DFT results

Formula & System & Method & Adsorption energy of atomic hydrogen with the structure optimized and evaluated by a machine-learning potential [eV] & Adsorption energy E_ads of CO (structure optimized and energy computed with a machine-learning interatomic potential) [eV] & Adsorption energy difference E_ads(H) − E_ads(CO) from MLIP relaxations [eV] \\
\hline
L10 PdHg & (101)-oriented surface & PET-MAD, on a structure that it relaxed and DFT didn't & -0.23 & -1.03 & 0.80 \\